Computed values

At the GGA-PBEsol level, Ni incorporated on the Pd sublattice (site 2 of 3) in rhombohedral Zr₃Pd₄ (R3̄, No. 148) (on 1 of 16 sublattice sites) shows a substitution energy of 0.87 eV.
According to r2SCAN+rVV10, the tetragonal Si₇C(100) surface (I4̄2m, No. 121) (thickness t = 5.2 Å) has a surface energy of 1.81 J/m2.
According to r²SCAN, the rhombohedral AlBAs₂(112̄0) surface (R3m, No. 160) (thickness t = 3.7 Å) has a surface energy of 0.50 J/m2.
At the rVV10 level, the (100) surface of YNbIr2Sb2 (Pmn21) (8.9 Å film) (remark: doubtful: the gap is so narrow that the bands may be crossed or inverted) shows a calculated smallest direct gap of 0.062 eV.
According to PBEsol+DMFT, the monoclinic MgMnBi₂S₄Cl₂(010) surface (C2/m, No. 12) (thickness t = 5.7 Å) (remark: not the ground state) has a calculated band gap of 1.43 eV.
According to LDA, In incorporated on the Sn sublattice (next to 2 Ge and 2 Sn) in orthorhombic Sn₃SiGe₄ (Pmm2, No. 25) (on 1 of 12 sublattice sites) (remark: doubtful: it includes the strain energy of another functional's geometry) has a substitution energy of 0.15 eV.
According to PET-OMAD-S (machine-learned potential), a neutral Ti-site vacancy (site 4 of 4) in triclinic Ti₃Te₅ (P1̄, No. 2) (Te-rich limit, 32-atom supercell) has a formation energy of 0.42 eV.
At the r²SCAN level, a neutral Co-on-Rh antisite defect (site 2 of 2) in tetragonal Rh₂CoAl₄ (P4/mmm, No. 123) (supercell size: 28 atoms) shows a mean outward shift of the defect site's first shell of neighbours of -0.082 Å and a largest shift of a host atom of 0.085 Å.